DFT results

A substitutional La impurity at the Sn site in tetragonal tin(II) oxysulfate (Sn₂O(SO₄)) in P-42₁c, No. 114 (8e site at (0.01, 0.16, 0.13), most favorable growth conditions for the defect) was studied in r2SCAN with HSE06 band edges (remark: further charges may be stable), where its formation energy with Fermi level in mid gap equals 1.80 eV. Within r2SCAN+rVV10, the (010) surface of monoclinic V₂Se₉ in C2/c, No. 15 (3 Se termination above 2 Se) is found to have an outer atoms move out from slab middle (Se) of 0.01 Å. The (100) surface of tetragonal CsSbClF₃ in I-42m, No. 121 (half a plane of F termination above half a plane of F and Sb₂Cl) was studied in r²SCAN, where its tensile surface stress averaged over directions equals 0.1 N/m. Within r2SCAN with HSE06 band edges, a H self-interstitial in monoclinic MgSO₄·H₂O in C2/c, No. 15 (growth conditions most conducive to defect formation) is found to have a formation energy with Fermi level at valence band top (charge +1) of -1.73 eV, a formation energy with Fermi level at valence band top (charge 0) of 2.77 eV and a formation energy with Fermi level at valence band top (charge -1) of 6.25 eV. Within r2SCAN with HSE06 band edges, Se on P's site in Ag3Sn2Si3P6 in I-43m (in the growth that favours it most) is found to have a formation energy with Fermi level in mid gap of 1.24 eV. Within r²SCAN, the (111) surface of spinel Zr₂CuS₄ (Zr termination above Cu) is found to have a work function of 2.6 eV. A substitutional Al impurity at the Sn site in tetragonal SnTiO₄ in I4₁md, No. 109 was studied in r2SCAN with HSE06 band edges, where its unpaired electrons (charge +1) equals 0.00, its unpaired electrons (charge 0) equals 1 and its unpaired electrons (charge -1) equals 0.00. Within PBE0, C on O's site next to Li on Ga's site in beta-Ga2O3 in C2/m (remark: C_O–Li_Ga(+4) has rearranged away from the named sites) is found to have a transition level above valence band (+4/+2) of 3.14 eV. The neutral S vacancy in orthorhombic TiCrAgS₄ in I2₁2₁2₁, No. 24 (under sulfur-rich conditions, 8d position at fractional coordinates 0.0, 0.48, 0.51) was studied in r²SCAN, where its unrelaxed formation energy equals 3.46 eV and its change of net moment equals 0.0 μB. Within r²SCAN, the (10-11) surface of rhombohedral Pd₄La₃ in R-3, No. 148 (half a plane of Pd termination above Pd and La) is found to have a tensile surface stress averaged over directions of 0.7 N/m. Within r2SCAN with HSE06 band edges, H vacancy in CsRb2CdH5 in I4/mcm (site 4c at 0 0 0) (remark: further charges may be stable) is found to have a unpaired electrons (charge +1) of 0.00 and a unpaired electrons (charge 0) of 1. Within r²SCAN, the (100) surface of infinite-layer SrCuO2 in P4/mmm (ending in half a plane of CuO over SrO) is found to have a tensile surface stress averaged over directions of 2.3 N/m. Within r²SCAN, the (011) surface of ZrCu in P21/m (ending in Cu over Zr) is found to have a tensile surface stress averaged over directions of 1.6 N/m. A random alloy of Co2Mn0.5Hf0.5Sn in Fm-3m was studied in r²SCAN, where its mean nearest neighbour distances (Co–Mn) equals 2.63 Å and its mean nearest neighbour distances (Co–Hf) equals 2.65 Å. Within r2SCAN with HSE06 band edges, a N self-interstitial in monoclinic magnesium germanium nitride (MgGeN₂) in Cm, No. 8 (host decomposition products as atomic reservoirs) is found to have a formation energy with Fermi level in mid gap of 3.88 eV. Within HSE, the (001) surface of orthorhombic Rh₂BaGe₄S₆ in Pbca, No. 61 (GeS termination above Ge, from the bulk band edges) is found to have an electron affinity of 3.5 eV.